Calculated properties

When a Cl atom (in Cl4Ta; bonded to Ta; accepting an H bond from O) of the adsorbed product of the step O-H* + TaCl5 → O-TaCl4* + HCl on hydroxylated monoclinic ZrO₂ (1̄11) facet with 4.5 μ-OH groups per nm² (adsorbate coverage of 0.75 per nm²) is calculated with r²SCAN ΔSCF on r²SCAN+rVV10 geometries (remark: its lab check passed, but had no case like this; the product may have lower forms), the Cl 2p3/2 binding energy (referenced to the vacuum level of the adsorbate-free surface, calibrated to one measured line) is 203.56 eV.

We ran r²SCAN ΔSCF on r²SCAN+rVV10 geometries on a Cl atom (in Cl2Si; bonded to Si; one of 2 alike) of the adsorbed product of the step SiCl3* → SiCl2* + Cl* (earlier: Si2Cl6 dissociates at its bond to SiCl3; SiCl3 = trichlorosilyl) on bare wurtzite ZnO(10-10) (coverage 0.75 per nm²) (remark: its lab check passed, but had no case like this; the product may have lower forms) and found that its Cl 2p3/2 binding energy (referenced to the vacuum level of the adsorbate-free surface, calibrated to one measured line) is 205.55 eV.

When a Cl atom (in Cl2P; bonded to P, and to Hf of the surface) of reacted PCl3 (split into Cl2P (on Hf and O) and Cl (on Hf)) on hydroxylated m-HfO₂(1̄11) with terminal and bridging OH coverages of 2.3 and 2.3 nm⁻² (adsorbate coverage of 0.76 per nm²) is calculated with r²SCAN ΔSCF on r²SCAN+rVV10 geometries (remark: its lab check passed, but had no case like this; other products may be lower), the Cl 2p3/2 binding energy (referenced to the vacuum level of the adsorbate-free surface, calibrated to one measured line) is 204.27 eV.

When a Cl atom (in Cl2HSi; bonded to Si, and to Cu of the surface) of reacted SiHCl3 (split into Cl2HSi (on Cu and O) and Cl (on Cu)) on bare Cu2O(111) (coverage 0.81 per nm²) is calculated with HSE06 ΔSCF on r²SCAN+rVV10 geometries (remark: its lab check passed, but had no case like this; another termination may be more stable; the surface is metastable, as it has a lower form; includes a rearrangement of the slab; other products may be lower), the Cl 2p3/2 binding energy (referenced to the vacuum level of the adsorbate-free surface, calibrated to one measured line) is 205.75 eV.

When a Cl atom (in Cl3Hf; bonded to Hf; accepting an H bond from O; one of 2 alike) of reacted HfCl4 (split into Cl3Hf (on In and O) and Cl (on In)) on hydroxyl-terminated bixbyite In₂O₃(111) with 3.4 bridging OH groups per square nanometer (adsorbate coverage of 0.56 per nm²) is calculated with r²SCAN ΔSCF on r²SCAN+rVV10 geometries (remark: its lab check passed, but had no case like this; other products may be lower), the Cl 2p3/2 binding energy (referenced to the vacuum level of the adsorbate-free surface, calibrated to one measured line) is 202.69 eV.

When a Cl atom (in Cl2OV; bonded to V; one of 2 alike) of the adsorbed product of the step N-H* + VOCl3 → N-VOCl2* + HCl on β-Si₃N₄ (0001) facet functionalized with NH₂ at 6.0/nm² and NH at 6.0/nm² (adsorbate coverage of 0.67 per nm²) is calculated with HSE06 ΔSCF on r²SCAN+rVV10 geometries (remark: its lab check passed, but had no case like this; the product may have lower forms; less sure, as electrons probably drifted into a level that the hole pulls down), the Cl 2p3/2 binding energy (referenced to the vacuum level of the adsorbate-free surface, calibrated to one measured line) is 203.38 eV.

We ran RPBE ΔSCF on r²SCAN+rVV10 geometries on a Cl atom (bonded to In, and to Ti of the surface; one of 3 alike) of intact adsorbed InCl3 on pristine TiN(100) (adsorbate coverage of 0.86 per nm²) (remark: its lab check passed, but had no case like this; partly dissociated, with a bond stretched by over 18%) and found that its BE(Cl 2p3/2) relative to the Fermi edge with single-line experimental calibration is 198.45 eV.

We ran RPBE ΔSCF on r²SCAN+rVV10 geometries on a Cl atom (bonded to W) of intact adsorbed WCl5 on pristine NiSi(010) in the Pnma setting with b as the smallest lattice parameter (adsorbate coverage of 0.89 per nm²) (remark: its lab check passed, but had no case like this; the thin slab distorts; the surface is metastable, as it has a lower form; at best metastable, as a reacted form is lower; a charge-transfer final state, so the main line may lie higher) and found that its BE(Cl 2p3/2) relative to the Fermi edge with single-line experimental calibration is 197.85 eV.

We ran PBEsol ΔSCF on r²SCAN+rVV10 geometries on a Cl atom (in Cl3Zr; bonded to Zr; one of 3 alike) of the adsorbed product of the step Si-H* + ZrCl4 → Si-ZrCl3* + HCl on Si₀.₅Ge₀.₅(100)(2×1) surface with one hydrogen atom bonded to each end of every dimer (adsorbate coverage of 0.82 per nm²) (remark: its lab check passed, but had no case like this; one random arrangement of the alloy; the product may have lower forms) and found that its Cl 2p3/2 binding energy (referenced to the vacuum level of the adsorbate-free surface, calibrated to one measured line) is 203.94 eV.

When a Cl atom (bonded to In of the surface) of the adsorbed product of the step TiCl4 → TiCl3* + Cl* on pristine InP(110) (adsorbate coverage of 0.68 per nm²) is calculated with r²SCAN ΔSCF on r²SCAN+rVV10 geometries (remark: its lab check passed, but had no case like this; the product may have lower forms), the Cl 2p3/2 binding energy (referenced to the vacuum level of the adsorbate-free surface, calibrated to one measured line) is 202.54 eV.

We ran r²SCAN ΔSCF on r²SCAN+rVV10 geometries on a Cl atom (bonded to Sn; Cl-Sn 2.34 Å) of intact adsorbed SnCl4 on Si(100)-(2×1), with one OH and one H on each dimer, and every OH on the same side of the row (coverage 0.85 per nm²) (remark: its lab check passed, but had no case like this; the surface is metastable, as it has a lower form; at best metastable, as a reacted form is lower; less sure, as electrons probably drifted into a level that the hole pulls down) and found that its Cl 2p3/2 binding energy (referenced to the vacuum level of the adsorbate-free surface, calibrated to one measured line) is 203.37 eV.

We ran RPBE ΔSCF on r²SCAN+rVV10 geometries on a Cl atom (bonded to Ti of the surface) of reacted SiH3Cl (split into SiH3 (on Si and Ti) and Cl (on Ti)) on clean (001)-oriented C54 TiSi₂ surface (adsorbate coverage of 0.64 per nm²) (remark: its lab check passed, but had no case like this; the thin slab distorts; the surface is metastable, as it has a lower form; other products may be lower) and found that its BE(Cl 2p3/2) relative to the Fermi edge with single-line experimental calibration is 198.04 eV.

We ran RPBE ΔSCF on r²SCAN+rVV10 geometries on a Cl atom (in Cl3Nb; bonded to Nb, and to Si of the surface; one of 2 alike) of reacted NbCl5 (split into Cl3Nb (on Co and Si) and 2 × Cl (on Si)) on clean Si-Co-Si trilayer-terminated CoSi₂(111) (adsorbate coverage of 0.91 per nm²) (remark: its lab check passed, but had no case like this; other products may be lower) and found that its BE(Cl 2p3/2) relative to the Fermi edge with single-line experimental calibration is 198.52 eV.

When a Cl atom (bonded to Ti; one of 2 alike) of intact adsorbed TiCl4 on AlN(0001) with 0.75 F per top-layer Al atom (adsorbate coverage of 1.00 per nm²) is calculated with r²SCAN ΔSCF on r²SCAN+rVV10 geometries (remark: its lab check passed, but had no case like this; the slab has an unscreened polarization field; the slab's own field lowers the top's lines by roughly 0.55 eV against the substrate's; a bond of the surface opens), the Cl 2p3/2 binding energy (referenced to the vacuum level of the adsorbate-free surface, calibrated to one measured line) is 205.04 eV.

When a Cl atom (bonded to Si, and to Ta of the surface; Cl-Si 2.28 Å, Cl-surface Ta 2.62 Å; one of 2 alike) of intact adsorbed Si2Cl6 on TaN(100) (cubic, clean, distorted) (adsorbate coverage of 0.65 per nm²) is calculated with RPBE ΔSCF on r²SCAN+rVV10 geometries (remark: its lab check passed, but had no case like this; the thin slab distorts; the surface is metastable, as it has a lower form; partly dissociated, with a bond stretched by over 18%; the slab is probably too thin, so it may be 0.4 eV off), the BE(Cl 2p3/2) relative to the Fermi edge with single-line experimental calibration is 199.88 eV.

We ran PBEsol ΔSCF on r²SCAN+rVV10 geometries on a Cl atom (bonded to Al; Cl-Al 2.08 Å) of intact adsorbed Al2Cl6 on clean Cu(111) (adsorbate coverage of 1.14 per nm²) (remark: its lab check passed, but had no case like this; partly dissociated, with a bond stretched by over 18%; at best metastable, as a reacted form is lower; the hole is probably overscreened in this small cell; a charge-transfer final state, so the main line may lie higher) and found that its BE(Cl 2p3/2) relative to the Fermi edge with single-line experimental calibration is 199.29 eV.

We ran HSE06 ΔSCF on r²SCAN+rVV10 geometries on a Cl atom (bonded to Zn of the surface; accepting 2 H bonds from S) of reacted HCl (split into Cl (on Zn) and H (on S)) on zinc-blende ZnS(110) with one H₂S per outermost Zn, two thirds intact and one third as SH + H (adsorbate coverage of 0.82 per nm²) (remark: its lab check passed, but had no case like this; the surface is metastable, as it has a lower form; other products may be lower) and found that its Cl 2p3/2 binding energy (referenced to the vacuum level of the adsorbate-free surface, calibrated to one measured line) is 202.80 eV.

When a Cl atom (in Cl3Ti; bonded to Ti; accepting an H bond from S; one of 3 alike) of the adsorbed product of the step S-H* + TiCl4 → S-TiCl3* + HCl on dimerized Ge(100) (2×1) fully covered by SH/H pairs, one per dimer, with the SH groups in line along one side of the row (adsorbate coverage of 0.78 per nm²) is calculated with r²SCAN ΔSCF on r²SCAN+rVV10 geometries (remark: its lab check passed, but had no case like this; the product may have lower forms; less sure, as electrons probably drifted into a level that the hole pulls down), the Cl 2p3/2 binding energy (referenced to the vacuum level of the adsorbate-free surface, calibrated to one measured line) is 204.15 eV.

When an added Cl atom (bonded to 1 Hf at 2.47 Å and 1 Zr at 2.52 Å with an angle of 103°; 0.1 Å into the amorphous SiO2 from the interface) at an O vacancy with added Cl (charge -1; 0.1 Å into the amorphous SiO2 from the interface) in a stack of (100)-oriented orthorhombic Hf₀.₅Zr₀.₅O₂ on amorphous SiO₂ is calculated with PBEsol ΔSCF on HSE06 geometries (remark: atoms' shifts narrowly missed their lab check; one small model of the interface; the alloy is an ordered stand-in; includes a wider rearrangement of the stack; atoms move off their sites), the core-level Cl 2p3/2 binding energy (from the valence band maximum of orthorhombic Hf0.5Zr0.5O2, calibrated to one measured line) is 196.33 eV.

We ran PBEsol ΔSCF on r²SCAN+rVV10 geometries on a Cl atom (bonded to W, and to Ir of the surface; Cl-W 2.55 Å, Cl-surface Ir 2.40 Å; one of 2 alike) of intact adsorbed WCl5 on clean Ir(111) (adsorbate coverage of 0.98 per nm²) (remark: its lab check passed, but had no case like this) and found that its BE(Cl 2p3/2) relative to the Fermi edge with single-line experimental calibration is 198.32 eV.

When a Cl atom (bonded to Mo, and to Al of the surface; one of 4 alike) of intact adsorbed MoCl5 on clean Al(111) (adsorbate coverage of 0.91 per nm²) is calculated with r²SCAN ΔSCF on r²SCAN+rVV10 geometries (remark: its lab check passed, but had no case like this; may be in another magnetic state), the BE(Cl 2p3/2) relative to the Fermi edge with single-line experimental calibration is 197.55 eV.

We ran r²SCAN ΔSCF on r²SCAN+rVV10 geometries on a Cl atom (in Cl2MoO; bonded to Mo) of reacted MoOCl4 (split into Cl2MoO (on Rh) and 2 × Cl (on Rh)) on clean Rh(111) (adsorbate coverage of 1.01 per nm²) (remark: its lab check passed, but had no case like this; other products may be lower) and found that its BE(Cl 2p3/2) relative to the Fermi edge with single-line experimental calibration is 198.19 eV.

We ran PBEsol ΔSCF on r²SCAN+rVV10 geometries on a Cl atom (bonded to Al) of intact adsorbed AlCl3 on pristine GaN(101̄0) (adsorbate coverage of 1.01 per nm²) (remark: its lab check passed, but had no case like this; at best metastable, as a reacted form is lower) and found that its Cl 2p3/2 binding energy (referenced to the vacuum level of the adsorbate-free surface, calibrated to one measured line) is 204.10 eV.

When a Cl atom (bonded to 3 Co of the surface; one of 2 alike) of reacted SOCl2 (split into S (on Co), O (on Co) and 2 × Cl (on Co)) on bare Co(0001) (coverage 1.19 per nm²) is calculated with PBEsol ΔSCF on r²SCAN+rVV10 geometries (remark: other products may be lower), the BE(Cl 2p3/2) relative to the Fermi edge with single-line experimental calibration is 198.64 eV.

We ran RPBE ΔSCF on r²SCAN+rVV10 geometries on a Cl atom (bonded to 3 Pt of the surface) of the adsorbed product of the step TiCl4 → TiCl3* + Cl* on clean Pt(111) (adsorbate coverage of 0.94 per nm²) (remark: its lab check passed, but had no case like this; the program warned about the relaxation's electronic state; the product may have lower forms) and found that its BE(Cl 2p3/2) relative to the Fermi edge with single-line experimental calibration is 198.50 eV.

We ran r²SCAN ΔSCF on HSE06 geometries on an added Cl atom (bonded to 1 C at 1.77 Å; 0.8 Å into the amorphous SiO2 from the interface at the C face (000-1) of 4H-SiC) at a C dangling bond (backed by three Si) with added Cl (charge 0; 0.1 Å into the 4H-SiC from the interface at the C face (000-1) of 4H-SiC) in a stack of SiO₂/4H-SiC (polar faces) (remark: atoms' shifts narrowly missed their lab check; one small model of the interface) and found that its Cl 2p3/2 core-electron binding energy (CEBE) from the 4H-SiC VBM, with one-line calibration to experiment is 198.41 eV.

When a Cl atom (bonded to Zr; 1.7 Å above the adsorbate-free surface's top heavy atom) of intact adsorbed ZrCl4 on bare amorphous Al2O3 (coverage 0.90 per nm²) is calculated with HSE06 ΔSCF on r²SCAN+rVV10 geometries (remark: its lab check passed, but had no case like this; one small patch, and a learned potential made the glass; at best metastable, as a reacted form is lower), the Cl 2p3/2 binding energy (referenced to the vacuum level of the adsorbate-free surface, calibrated to one measured line) is 204.71 eV.

When a Cl atom (in ClMoO2; bonded to Mo) of the adsorbed product of the step MoO2Cl2 → MoO2Cl* + Cl* on clean Au(111) (adsorbate coverage of 0.86 per nm²) is calculated with r²SCAN ΔSCF on r²SCAN+rVV10 geometries (remark: its lab check passed, but had no case like this; the real surface's full reconstruction is left out; the product may have lower forms), the BE(Cl 2p3/2) relative to the Fermi edge with single-line experimental calibration is 198.24 eV.

When a Cl atom (in AlCl2; bonded to Al; one of 2 alike) of reacted AlCl3 (split into AlCl2 (on O) and CH3Cl (with CH3 from the slab, with no bond to the surface)) on α-cristobalite SiO₂(101) with a surface OCH₃ density of 4.9 nm⁻² (adsorbate coverage of 0.61 per nm²) is calculated with PBEsol ΔSCF on r²SCAN+rVV10 geometries (remark: its lab check passed, but had no case like this; other products may be lower), the Cl 2p3/2 binding energy (referenced to the vacuum level of the adsorbate-free surface, calibrated to one measured line) is 203.65 eV.

We ran RPBE ΔSCF on r²SCAN+rVV10 geometries on a Cl atom (in Cl3Ti; bonded to Ti, and to Pd of the surface; one of 3 alike) of the adsorbed product of the step TiCl4 → TiCl3* + Cl* on bare Pd(111) (coverage 0.95 per nm²) (remark: its lab check passed, but had no case like this; the product may have lower forms) and found that its BE(Cl 2p3/2) relative to the Fermi edge with single-line experimental calibration is 198.17 eV.

When a Cl atom (in Cl2MoO2; bonded to Mo; one of 2 alike) of reacted MoO2Cl2 (turned into Cl2FMoO2 (with F from the slab, on F and Sn)) on fluorinated rutile SnO₂(110) surface (4.7 terminal F/nm², 4.7 bridging F/nm²) (adsorbate coverage of 0.78 per nm²) is calculated with HSE06 ΔSCF on r²SCAN+rVV10 geometries (remark: its lab check passed, but had no case like this; other products may be lower), the Cl 2p3/2 binding energy (referenced to the vacuum level of the adsorbate-free surface, calibrated to one measured line) is 204.72 eV.

When a Cl atom (bonded to Al, and to Mo of the surface) of intact adsorbed AlMeCl2 on clean Mo(110) (adsorbate coverage of 0.89 per nm²) is calculated with r²SCAN ΔSCF on r²SCAN+rVV10 geometries (remark: its lab check passed, but had no case like this; at best metastable, as a reacted form is lower), the BE(Cl 2p3/2) relative to the Fermi edge with single-line experimental calibration is 198.95 eV.